We ran DFT (r2SCAN) on nickel lead bismuth sulfide (Ni$_3$PbBiS$_2$) in R-3m and found that its mass per unit volume is 8.64 g/cm³, its atomization energy per atom is 3.90 eV atom⁻¹ and its total DOS at the Fermi energy is 0.31 per eV per atom. We ran DFT (r2SCAN) on V$_3$CN in C2/m and found that its E$_f$ is -0.89 eV atom⁻¹. We ran DFT (r2SCAN) on MgCoNiGa in F-43m and found that its mass per unit volume is 6.98 g/cm³, its atomization energy per atom is 3.68 eV atom⁻¹ and its total DOS at the Fermi energy is 0.29 per eV per atom. We ran r²SCAN+rVV10 fit to orders, mean field on strontium iron oxide (Sr$_2$Fe$_2$O$_5$) in C2/c (transition: Néel) and found that its mean-field Néel temperature T_N from energy mapping is 1417 K.